Task: estimate the transition-state theory on optB88-vdW//r²SCAN+rVV10 result for trimethylindium adsorbed on a full inhibitor layer of aniline (bound by aniline + OH* → C6H6N* + H2O; 4.2 per nm²) on amorphous HfO₂ with 6.7×10¹⁴ OH/cm² (1.19 nm² surface unit cell, gas-phase pressure of 10 Pa) (remark: not checked against measurements; one patch of a glass that a learned potential made; with estimated vibrations).
Answer: log10 of the equilibrium fractional coverage by the intact molecule, ignoring reactions (250 °C) -6.0

Q: What does transition-state theory on r²SCAN+rVV10 give for H2O adsorbed on a full inhibitor layer of N,N-dimethylaniline (bound by PhNMe2 → C8H10N* + ½ H2; 2.0 per nm²) on W(110) (clean surface) (1.48 nm² surface unit cell, gas-phase pressure of 10 Pa) (remark: this method missed its lab check on layers' densities and losses)?
A: The log10 of the equilibrium fractional coverage by the intact molecule, ignoring reactions (250 °C) is -7.5.

Task: estimate the transition-state theory on rev-vdW-DF2//r²SCAN+rVV10 result for (tert-butylimido)tris(dimethylamido)tantalum adsorbed on Cu(111) (clean surface) (1.48 nm² surface unit cell, gas-phase pressure of 10 Pa) (remark: this method missed its lab check on desorption).
Answer: log10 of the equilibrium fractional coverage by the intact molecule, ignoring reactions (250 °C) -5.9

Q: What does transition-state theory on rev-vdW-DF2//r²SCAN+rVV10 give for trimethoxy(propyl)silane adsorbed on β-Si3N4(0001) with 6.0 OH and 6.0 NH per nm² (1.50 nm² cell, gas at 10 Pa) (remark: not checked against measurements; the slab has a lower form)?
A: The log10 of the equilibrium fractional coverage by the intact molecule, ignoring reactions (250 °C) is -7.2.

Q: What does transition-state theory on optB88-vdW//r²SCAN+rVV10 give for MoCl5 adsorbed on a full inhibitor layer of octylphosphonic acid (bound by OctPO3H2 → PC8H18O3* + ½ H2; 5.0 per nm²) on TiN(100) (clean surface) (1.78 nm² surface unit cell, gas-phase pressure of 10 Pa) (remark: not checked against measurements; the adsorbed precursor is ionized, so this holds only at about one per cell; with estimated vibrations)?
A: The log10 of the equilibrium fractional coverage by the intact molecule, ignoring reactions (400 °C) is -5.4.

Task: estimate the transition-state theory on r²SCAN+rVV10 result for bis(ethylcyclopentadienyl)ruthenium adsorbed on a full inhibitor layer of (3-aminopropyl)triethoxysilane (bound by APTES → SiC9H22NO3* + ½ H2; 1.3 per nm²) on Ru(0001) (clean surface) (1.57 nm² surface unit cell, gas-phase pressure of 10 Pa) (remark: not checked against measurements; with estimated vibrations).
Answer: log10 of the equilibrium fractional coverage by the intact molecule, ignoring reactions (250 °C) -5.7

Q: What does transition-state theory on optB88-vdW//r²SCAN+rVV10 give for MoCl5 adsorbed on a full inhibitor layer of pyridine (bound by pyridine → C5H4N* + H*; 2.0 per nm²) on amorphous MoO₃ surface bearing 4.1 OH groups per square nanometer, a model of the native oxide on Mo metal (1.46 nm² surface unit cell, gas-phase pressure of 10 Pa) (remark: not checked against measurements; its electronic state is in doubt; one patch of a glass that a learned potential made; with estimated vibrations)?
A: The log10 of the equilibrium fractional coverage by the intact molecule, ignoring reactions (400 °C) is 0.0.

Task: estimate the transition-state theory on ωB97M-V//r²SCAN+rVV10 result for H2 adsorbed on a full inhibitor layer of (dimethylamino)dimethyl(octyl)silane (bound by SiMe2(nOct)(NMe2) + H* → SiC10H23* + C2H7N; 2.8 per nm²) on amorphous SiO₂ with 4.1×10¹⁴ OH/cm² (1.45 nm² surface unit cell, gas-phase pressure of 10 Pa) (remark: r2SCAN+rVV10 missed its lab check on layers' densities and losses; one patch of a glass that a learned potential made; the reference surface relaxed to a lower form; the slab has a lower form).
Answer: log10 of the equilibrium fractional coverage by the intact molecule, ignoring reactions (250 °C) -8.2

Q: What does transition-state theory on rev-vdW-DF2//r²SCAN+rVV10 give for tricarbonyl(2,3-dimethylbutadiene)ruthenium adsorbed on Si0.5Ge0.5(100)-(2×1), with one H on each dimer atom (1.22 nm² cell, gas at 10 Pa) (remark: not checked against measurements; one random arrangement of the alloy)?
A: The log10 of the equilibrium fractional coverage by the intact molecule, ignoring reactions (250 °C) is -9.9.

Q: What does transition-state theory on HSE06-D3(BJ)//r²SCAN+rVV10 give for tetrakis(dimethylamido)hafnium adsorbed on a full inhibitor layer of 3-hexyne (bound by hexyne + H* → C6H11*; 2.7 per nm²) on amorphous WO3 with 4.1 OH per nm² (a model of tungsten's native oxide) (1.46 nm² cell, gas at 10 Pa) (remark: not checked against measurements; a structure isn't fully relaxed; one patch of a glass that a learned potential made; with estimated vibrations)?
A: The log10 of the equilibrium fractional coverage by the intact molecule, ignoring reactions (250 °C) is -9.3.

Q: What does transition-state theory on r²SCAN+rVV10 give for MoO2Cl2 adsorbed on a full inhibitor layer of bis(dimethylamino)dimethylsilane (bound by SiMe2(NMe2)2 → SiC4H12N* + C2H6N*; 1.3 per nm²), less one molecule per cell, on clean c-TaN(100), distorted (1.54 nm² surface unit cell, gas-phase pressure of 10 Pa) (remark: not checked against measurements; its electronic state is in doubt; the ideal slab's distortion is peculiar to this cell; with estimated vibrations)?
A: The log10 of the equilibrium fractional coverage by the intact molecule, ignoring reactions (400 °C) is 0.0.